## Zr₅Nb₃Pd₂ (Amm2)
DFT (LDA) results
remark: doubtful: it includes the strain energy of another functional's geometry
ΔHf: -0.13 eV per atom

## W₂MoGeC₄ (P3m1)
DFT-r2SCAN results
ΔHf: 0.49 eV per atom

## Gd3GaC (Pm-3m)
DFT-HSE06 results
ΔHf: -0.43 eV per atom

## Ga₃AlNSb₃ (Pmm2)
DFT-r2SCAN results
ΔHf: 0.03 eV per atom